Computed values

transition-state theory with Eckart tunneling on CCSD(T)//ωB97X-D3(BJ) gives the gas-phase oxidative addition CuCp + HCl → CuHCpCl (remark: the same calculation in ωB97M-V missed its lab check on rates; a large T1 diagnostic; needs a change of spin, so may be far slower; may be far slower at low pressure; a path in another spin may be far faster; its basis overbinds saddles with such heavy atoms, so the barrier is probably too low) a base-10 logarithm of the bimolecular rate constant in cm³ molecule⁻¹ s⁻¹ for the triplet path at 100 °C in the high-pressure limit of -35.3, a base-10 logarithm of the bimolecular rate constant in cm³ molecule⁻¹ s⁻¹ for the triplet path at 200 °C in the high-pressure limit of -30.3, a base-10 logarithm of the bimolecular rate constant in cm³ molecule⁻¹ s⁻¹ for the triplet path at 300 °C in the high-pressure limit of -27.0 and a base-10 logarithm of the bimolecular rate constant in cm³ molecule⁻¹ s⁻¹ for the triplet path at 400 °C in the high-pressure limit of -24.6.
transition-state theory with Eckart tunneling on PW6B95-D3(BJ)//ωB97X-D3(BJ) gives the gas-phase protolysis Ga(C2H5)F2 + HF → GaF3 + C2H6 (remark: the same calculation in ωB97M-V missed its lab check on rates) a log10 rate constant (cm3 molecule-1 s-1, 100 °C, high-P limit) of -20.4, a log10 rate constant (cm3 molecule-1 s-1, 200 °C, high-P limit) of -18.9, a log10 rate constant (cm3 molecule-1 s-1, 300 °C, high-P limit) of -17.8 and a log10 rate constant (cm3 molecule-1 s-1, 400 °C, high-P limit) of -17.1.
transition-state theory with Eckart tunneling on PBE0-D3(BJ)//ωB97X-D3(BJ) predicts that the gas-phase protolysis NbH3Cp2 + HCOOH → NbH2(HCOO)Cp2 + H2 (remark: the same calculation in ωB97M-V missed its lab check on rates) has a log10 rate constant (cm3 molecule-1 s-1, 100 °C, high-P limit) of -27.4, a log10 rate constant (cm3 molecule-1 s-1, 200 °C, high-P limit) of -24.5, a log10 rate constant (cm3 molecule-1 s-1, 300 °C, high-P limit) of -22.6 and a log10 rate constant (cm3 molecule-1 s-1, 400 °C, high-P limit) of -21.2.
transition-state theory with Eckart tunneling on r2SCAN-D4//ωB97X-D3(BJ) (ωB97X-V for some structures) predicts that the gas-phase reaction MoO2(acac)2 + SiH(NH2)3 → MoH(O)2(acac) + Si(NH2)3(OC(CH3)(CHC(O)(CH3))) (second reactant: a molecular model of a hydride on nitride; surface modeled: silicon nitride; acac: acetylacetonate) (remark: not checked against measurements; part of the path wasn't followed, so the barrier may be higher) has a log10 rate constant (cm3 molecule-1 s-1, 100 °C, high-P limit) of -32.2, a log10 rate constant (cm3 molecule-1 s-1, 200 °C, high-P limit) of -28.8, a log10 rate constant (cm3 molecule-1 s-1, 300 °C, high-P limit) of -26.5 and a log10 rate constant (cm3 molecule-1 s-1, 400 °C, high-P limit) of -24.9.
transition-state theory with Eckart tunneling on PW6B95-D3(BJ)//ωB97X-D3(BJ) predicts that the homogeneous gas-phase protolytic reaction between Al(C2H5)2(NH2) and NH3 producing Al(C2H5)(NH2)2 and C2H6 (remark: the same calculation in ωB97M-V missed its lab check on rates) has a log10 rate constant (cm3 molecule-1 s-1, 100 °C, high-P limit) of -17.4, a log10 rate constant (cm3 molecule-1 s-1, 200 °C, high-P limit) of -16.5, a log10 rate constant (cm3 molecule-1 s-1, 300 °C, high-P limit) of -15.8 and a log10 rate constant (cm3 molecule-1 s-1, 400 °C, high-P limit) of -15.3.
transition-state theory with Eckart tunneling on PBE0-D3(BJ)//ωB97X-D3(BJ) gives the gas-phase ligand exchange NiCl2 + SiH2I2 → NiClI + SiH2ClI (remark: not checked against measurements) a log10 rate constant (cm3 molecule-1 s-1, 100 °C, high-P limit) of -14.4, a log10 rate constant (cm3 molecule-1 s-1, 200 °C, high-P limit) of -14.3, a log10 rate constant (cm3 molecule-1 s-1, 300 °C, high-P limit) of -14.2 and a log10 rate constant (cm3 molecule-1 s-1, 400 °C, high-P limit) of -14.2.
transition-state theory with Eckart tunneling on PBE0-D3(BJ)//ωB97X-D3(BJ) predicts that the ligand redistribution SiHCl(CH3)2(g) + BH3(g) → SiH2ClCH3(g) + BH2CH3(g) (remark: not checked against measurements) has a log10 rate constant (cm3 molecule-1 s-1, 100 °C, high-P limit) of -18.9, a log10 rate constant (cm3 molecule-1 s-1, 200 °C, high-P limit) of -17.9, a log10 rate constant (cm3 molecule-1 s-1, 300 °C, high-P limit) of -17.2 and a log10 rate constant (cm3 molecule-1 s-1, 400 °C, high-P limit) of -16.8.
transition-state theory with Eckart tunneling on ωB97M-V//ωB97X-D3(BJ) predicts that the ScCl2 + GeH3Cl abstraction channel of the gas-phase ScCl3 + GeH3 reaction (remark: not checked against measurements; in ωB97M-V at 300 °C it's limited by the products' separation, so only an upper bound; overstated, as the saddle lies below the reactants) has a log10 rate constant (cm3 molecule-1 s-1, 100 °C, high-P limit) of -20.9, a log10 rate constant (cm3 molecule-1 s-1, 200 °C, high-P limit) of -18.6, a log10 rate constant (cm3 molecule-1 s-1, 300 °C, high-P limit) of -17.0 and a log10 rate constant (cm3 molecule-1 s-1, 400 °C, high-P limit) of -16.0.
transition-state theory with Eckart tunneling on PBE0-D3(BJ)//ωB97X-D3(BJ) predicts that the ligand redistribution TiHF3(g) + SiH4(g) → TiH2F2(g) + SiH3F(g) (remark: not checked against measurements) has a log10 rate constant (cm3 molecule-1 s-1, 100 °C, high-P limit) of -25.0, a log10 rate constant (cm3 molecule-1 s-1, 200 °C, high-P limit) of -22.4, a log10 rate constant (cm3 molecule-1 s-1, 300 °C, high-P limit) of -20.7 and a log10 rate constant (cm3 molecule-1 s-1, 400 °C, high-P limit) of -19.5.
transition-state theory with Eckart tunneling on PBE0-D3(BJ)//ωB97X-D3(BJ) predicts that the oxidative addition reaction CoCl2 + CH3CH2I → Co(C2H5)Cl2I in the gas phase (remark: the same calculation in ωB97M-V missed its lab check on rates; needs a change of spin, so may be far slower; may be far slower at low pressure; backside and radical paths weren't searched) has a log₁₀ of the high-pressure limiting rate coefficient in cm³ molecule⁻¹ s⁻¹ for the quartet channel at 100 °C of -23.4, a log₁₀ of the high-pressure limiting rate coefficient in cm³ molecule⁻¹ s⁻¹ for the quartet channel at 200 °C of -21.2, a log₁₀ of the high-pressure limiting rate coefficient in cm³ molecule⁻¹ s⁻¹ for the quartet channel at 300 °C of -19.7 and a log₁₀ of the high-pressure limiting rate coefficient in cm³ molecule⁻¹ s⁻¹ for the quartet channel at 400 °C of -18.7.
transition-state theory with Eckart tunneling on PW6B95-D3(BJ)//ωB97X-D3(BJ) predicts that the gas-phase reaction MoCp2 + Si(NH2)(OSiH3)3 → MoH(NHSi(OSiH3)3)Cp2 (second reactant: a molecular model of an amino group on oxide; surface modeled: silicon oxynitride) (remark: not checked against measurements; needs a change of spin, so may be far slower; another path, which needs no crossing of spins, may set the rate) has a singlet-channel log₁₀[k_∞(100 °C)/(cm³ molecule⁻¹ s⁻¹)] of -21.1, a singlet-channel log₁₀[k_∞(200 °C)/(cm³ molecule⁻¹ s⁻¹)] of -20.4, a singlet-channel log₁₀[k_∞(300 °C)/(cm³ molecule⁻¹ s⁻¹)] of -20.0 and a singlet-channel log₁₀[k_∞(400 °C)/(cm³ molecule⁻¹ s⁻¹)] of -19.6.
transition-state theory with Eckart tunneling on PW6B95-D3(BJ)//ωB97X-D3(BJ) predicts that the gas-phase silylation reaction GeH4 + SiH2Cl2 → GeH3SiHCl2 + H2 (remark: not checked against measurements) has a log10 rate constant (cm3 molecule-1 s-1, 100 °C, high-P limit) of -47.9, a log10 rate constant (cm3 molecule-1 s-1, 200 °C, high-P limit) of -40.6, a log10 rate constant (cm3 molecule-1 s-1, 300 °C, high-P limit) of -35.7 and a log10 rate constant (cm3 molecule-1 s-1, 400 °C, high-P limit) of -32.2.
transition-state theory with Eckart tunneling on ωB97M-V//ωB97X-D3(BJ) gives the gas-phase reaction between RhH(CO)4 and atomic F yielding Rh(CO)4 and HF by abstraction (remark: not checked against measurements; in ωB97M-V at 300 °C it's limited by collisions, so only an upper bound; overstated, as the saddle lies below the reactants) a log10 rate constant (cm3 molecule-1 s-1, 100 °C, high-P limit) of -9.3, a log10 rate constant (cm3 molecule-1 s-1, 200 °C, high-P limit) of -9.2, a log10 rate constant (cm3 molecule-1 s-1, 300 °C, high-P limit) of -9.2 and a log10 rate constant (cm3 molecule-1 s-1, 400 °C, high-P limit) of -9.1.
transition-state theory with Eckart tunneling on PBE0-D3(BJ)//ωB97X-D3(BJ) predicts that the Sn(CH2)(CH3)3 + CHF3 abstraction channel of the gas-phase Sn(CH3)4 + CF3 reaction has a log10 rate constant (cm3 molecule-1 s-1, 100 °C, high-P limit) of -16.3, a log10 rate constant (cm3 molecule-1 s-1, 200 °C, high-P limit) of -15.8, a log10 rate constant (cm3 molecule-1 s-1, 300 °C, high-P limit) of -15.4 and a log10 rate constant (cm3 molecule-1 s-1, 400 °C, high-P limit) of -15.1.
transition-state theory with Eckart tunneling on ωB97M-V//ωB97X-D3(BJ) gives the ligand redistribution Pt(CH2CHCH2)2(g) + BH3(g) → PtH(CH2CHCH2)(g) + BH2CH2CHCH2(g) (remark: not checked against measurements) a log10 rate constant (cm3 molecule-1 s-1, 100 °C, high-P limit) of -18.5, a log10 rate constant (cm3 molecule-1 s-1, 200 °C, high-P limit) of -15.9, a log10 rate constant (cm3 molecule-1 s-1, 300 °C, high-P limit) of -14.5 and a log10 rate constant (cm3 molecule-1 s-1, 400 °C, high-P limit) of -14.1.
transition-state theory with Eckart tunneling on ωB97M-V//ωB97X-D3(BJ) predicts that the abstraction reaction H + Ta(N(CH3)2)5 → Ta(CH3NCH2)(N(CH3)2)4 + H2 (gas phase) (remark: not checked against measurements) has a log10 rate constant (cm3 molecule-1 s-1, 100 °C, high-P limit) of -12.2, a log10 rate constant (cm3 molecule-1 s-1, 200 °C, high-P limit) of -11.8, a log10 rate constant (cm3 molecule-1 s-1, 300 °C, high-P limit) of -11.6 and a log10 rate constant (cm3 molecule-1 s-1, 400 °C, high-P limit) of -11.4.
transition-state theory with Eckart tunneling on CCSD(T)//ωB97X-D3(BJ) predicts that the homogeneous gas-phase protolytic reaction between W(OH)3F3 and H2O producing W(OH)4F2 and HF (remark: the same calculation in ωB97M-V missed its lab check on rates; its basis overbinds saddles with such heavy atoms, so the barrier is probably too low) has a log10 rate constant (cm3 molecule-1 s-1, 100 °C, high-P limit) of -21.9, a log10 rate constant (cm3 molecule-1 s-1, 200 °C, high-P limit) of -20.3, a log10 rate constant (cm3 molecule-1 s-1, 300 °C, high-P limit) of -19.2 and a log10 rate constant (cm3 molecule-1 s-1, 400 °C, high-P limit) of -18.4.
transition-state theory with Eckart tunneling on ωB97M-V//ωB97X-D3(BJ) gives the homogeneous gas-phase protolytic reaction between SnH2Cl2 and H2 producing SnH3Cl and HCl (remark: this method missed its lab check on rates) a log10 rate constant (cm3 molecule-1 s-1, 100 °C, high-P limit) of -36.5, a log10 rate constant (cm3 molecule-1 s-1, 200 °C, high-P limit) of -31.3, a log10 rate constant (cm3 molecule-1 s-1, 300 °C, high-P limit) of -27.9 and a log10 rate constant (cm3 molecule-1 s-1, 400 °C, high-P limit) of -25.4.
transition-state theory with Eckart tunneling on r2SCAN-D4//ωB97X-D3(BJ) predicts that the homogeneous gas-phase protolytic reaction between Al(CH3)(NH2)Cl and NH3 producing Al(NH2)2Cl and CH4 (remark: the same calculation in ωB97M-V missed its lab check on rates) has a log10 rate constant (cm3 molecule-1 s-1, 100 °C, high-P limit) of -15.5, a log10 rate constant (cm3 molecule-1 s-1, 200 °C, high-P limit) of -15.1, a log10 rate constant (cm3 molecule-1 s-1, 300 °C, high-P limit) of -14.7 and a log10 rate constant (cm3 molecule-1 s-1, 400 °C, high-P limit) of -14.4.
transition-state theory with Eckart tunneling on PBE0-D3(BJ)//ωB97X-D3(BJ) gives the gas-phase protolysis RuF5 + CH3OH → Ru(CH3O)F4 + HF (remark: the same calculation in ωB97M-V missed its lab check on rates; in ωB97M-V at 300 °C it's limited by collisions, so only an upper bound; overstated, as the saddle lies below the reactants) a log10 rate constant (cm3 molecule-1 s-1, 100 °C, high-P limit) of -9.4, a log10 rate constant (cm3 molecule-1 s-1, 200 °C, high-P limit) of -9.3, a log10 rate constant (cm3 molecule-1 s-1, 300 °C, high-P limit) of -9.3 and a log10 rate constant (cm3 molecule-1 s-1, 400 °C, high-P limit) of -9.3.
transition-state theory with Eckart tunneling on PW6B95-D3(BJ)//ωB97X-D3(BJ) predicts that the gas-phase protolysis TaH3Cp2 + CH3OH → TaH2(CH3O)Cp2 + H2 (remark: the same calculation in ωB97M-V missed its lab check on rates) has a log10 rate constant (cm3 molecule-1 s-1, 100 °C, high-P limit) of -30.8, a log10 rate constant (cm3 molecule-1 s-1, 200 °C, high-P limit) of -27.3, a log10 rate constant (cm3 molecule-1 s-1, 300 °C, high-P limit) of -25.0 and a log10 rate constant (cm3 molecule-1 s-1, 400 °C, high-P limit) of -23.3.
transition-state theory with Eckart tunneling on ωB97M-V//ωB97X-D3(BJ) gives the homogeneous gas-phase protolytic reaction between HfI4 and CH3SH producing Hf(CH3S)I3 and HI (remark: this method missed its lab check on rates) a log10 rate constant (cm3 molecule-1 s-1, 100 °C, high-P limit) of -23.3, a log10 rate constant (cm3 molecule-1 s-1, 200 °C, high-P limit) of -21.3, a log10 rate constant (cm3 molecule-1 s-1, 300 °C, high-P limit) of -19.9 and a log10 rate constant (cm3 molecule-1 s-1, 400 °C, high-P limit) of -18.9.
transition-state theory with Eckart tunneling on r2SCAN-D4//ωB97X-D3(BJ) predicts that the gas-phase abstraction Ru(cod)(CO)3 + OH → Ru(cyclo[CH2CH2CHCHCH2CHCHCH])(CO)3 + H2O (cod: 1,5-cyclooctadiene) (remark: not checked against measurements; overstated, as the saddle lies below the reactants) has a log10 rate constant (cm3 molecule-1 s-1, 100 °C, high-P limit) of -9.3, a log10 rate constant (cm3 molecule-1 s-1, 200 °C, high-P limit) of -9.2, a log10 rate constant (cm3 molecule-1 s-1, 300 °C, high-P limit) of -9.3 and a log10 rate constant (cm3 molecule-1 s-1, 400 °C, high-P limit) of -9.5.
transition-state theory with Eckart tunneling on PBE0-D3(BJ)//ωB97X-D3(BJ) gives the gas-phase protolysis Ti(CH3)Cl3 + (CH3)3CNH2 → Ti((CH3)3CNH)Cl3 + CH4 (remark: the same calculation in ωB97M-V missed its lab check on rates) a log10 rate constant (cm3 molecule-1 s-1, 100 °C, high-P limit) of -22.4, a log10 rate constant (cm3 molecule-1 s-1, 200 °C, high-P limit) of -21.2, a log10 rate constant (cm3 molecule-1 s-1, 300 °C, high-P limit) of -20.3 and a log10 rate constant (cm3 molecule-1 s-1, 400 °C, high-P limit) of -19.6.
transition-state theory with Eckart tunneling on PBE0-D3(BJ)//ωB97X-D3(BJ) gives the homogeneous gas-phase protolytic reaction between Ga(CH3)F2 and HF producing GaF3 and CH4 (remark: the same calculation in ωB97M-V missed its lab check on rates) a log10 rate constant (cm3 molecule-1 s-1, 100 °C, high-P limit) of -19.3, a log10 rate constant (cm3 molecule-1 s-1, 200 °C, high-P limit) of -18.1, a log10 rate constant (cm3 molecule-1 s-1, 300 °C, high-P limit) of -17.2 and a log10 rate constant (cm3 molecule-1 s-1, 400 °C, high-P limit) of -16.5.
transition-state theory with Eckart tunneling on PBE0-D3(BJ)//ωB97X-D3(BJ) gives the gas-phase protolysis Si(OCH3)4 + HCOOH → Si(OCH3)3(OCHO) + CH3OH (remark: the same calculation in ωB97M-V missed its lab check on rates) a log10 rate constant (cm3 molecule-1 s-1, 100 °C, high-P limit) of -21.5, a log10 rate constant (cm3 molecule-1 s-1, 200 °C, high-P limit) of -20.3, a log10 rate constant (cm3 molecule-1 s-1, 300 °C, high-P limit) of -19.4 and a log10 rate constant (cm3 molecule-1 s-1, 400 °C, high-P limit) of -18.8.
transition-state theory with Eckart tunneling on ωB97M-V//ωB97X-D3(BJ) gives the homogeneous gas-phase protolytic reaction between Ti(OH)3F and H2O producing Ti(OH)4 and HF (remark: this method missed its lab check on rates) a log10 rate constant (cm3 molecule-1 s-1, 100 °C, high-P limit) of -19.0, a log10 rate constant (cm3 molecule-1 s-1, 200 °C, high-P limit) of -17.9, a log10 rate constant (cm3 molecule-1 s-1, 300 °C, high-P limit) of -17.2 and a log10 rate constant (cm3 molecule-1 s-1, 400 °C, high-P limit) of -16.7.
transition-state theory with Eckart tunneling on PW6B95-D3(BJ)//ωB97X-D3(BJ) predicts that the gas-phase protolysis of the titanium complex Ti(N(CH3)2)4 by H2O2 to give Ti(N(CH3)2)3(OOH) + HN(CH3)2 (remark: the same calculation in ωB97M-V missed its lab check on rates; part of the path wasn't followed, so the barrier may be higher; overstated, as the saddle lies below the reactants) has a log10 rate constant (cm3 molecule-1 s-1, 100 °C, high-P limit) of -13.4, a log10 rate constant (cm3 molecule-1 s-1, 200 °C, high-P limit) of -13.8, a log10 rate constant (cm3 molecule-1 s-1, 300 °C, high-P limit) of -13.9 and a log10 rate constant (cm3 molecule-1 s-1, 400 °C, high-P limit) of -14.0.
transition-state theory with Eckart tunneling on r2SCAN-D4//ωB97X-D3(BJ) gives vapor-phase GeH2 insertion into a bond of SiHCl3 producing GeH3SiCl3 (remark: the same calculation in ωB97M-V missed its lab check on rates; a lower saddle may exist; overstated, as the saddle lies below the reactants; may be far slower at low pressure) a log10 rate constant (cm3 molecule-1 s-1, 100 °C, high-P limit) of -9.7, a log10 rate constant (cm3 molecule-1 s-1, 200 °C, high-P limit) of -10.2, a log10 rate constant (cm3 molecule-1 s-1, 300 °C, high-P limit) of -10.7 and a log10 rate constant (cm3 molecule-1 s-1, 400 °C, high-P limit) of -11.1.
transition-state theory with Eckart tunneling on PW6B95-D3(BJ)//ωB97X-D3(BJ) predicts that the homogeneous gas-phase protolytic reaction between Mo(OH)2Cl3 and H2O producing Mo(OH)3Cl2 and HCl (remark: the same calculation in ωB97M-V missed its lab check on rates) has a log10 rate constant (cm3 molecule-1 s-1, 100 °C, high-P limit) of -16.5, a log10 rate constant (cm3 molecule-1 s-1, 200 °C, high-P limit) of -16.0, a log10 rate constant (cm3 molecule-1 s-1, 300 °C, high-P limit) of -15.6 and a log10 rate constant (cm3 molecule-1 s-1, 400 °C, high-P limit) of -15.3.
transition-state theory with Eckart tunneling on r2SCAN-D4//ωB97X-D3(BJ) gives the gas-phase protolysis Pt(CH3)3Cp + N2H4 → Pt(NH2NH)(CH3)3 + CpH (remark: the same calculation in ωB97M-V missed its lab check on rates) a log10 rate constant (cm3 molecule-1 s-1, 100 °C, high-P limit) of -25.8, a log10 rate constant (cm3 molecule-1 s-1, 200 °C, high-P limit) of -22.7, a log10 rate constant (cm3 molecule-1 s-1, 300 °C, high-P limit) of -21.3 and a log10 rate constant (cm3 molecule-1 s-1, 400 °C, high-P limit) of -20.3.
transition-state theory with Eckart tunneling on PBE0-D3(BJ)//ωB97X-D3(BJ) gives the gas-phase abstraction Rh(MeCp)(chd) + O → Rh(cyclo[C(CH2)CHCHCHCH])(chd) + OH (chd: 1,3-cyclohexadiene) (remark: not checked against measurements; in ωB97M-V at 300 °C it's limited by collisions, so only an upper bound; a far lower saddle may exist; overstated, as the saddle lies below the reactants; the pair may be trapped as a complex) a log10 rate constant (cm3 molecule-1 s-1, 100 °C, high-P limit) of -9.2, a log10 rate constant (cm3 molecule-1 s-1, 200 °C, high-P limit) of -9.2, a log10 rate constant (cm3 molecule-1 s-1, 300 °C, high-P limit) of -9.2 and a log10 rate constant (cm3 molecule-1 s-1, 400 °C, high-P limit) of -9.1.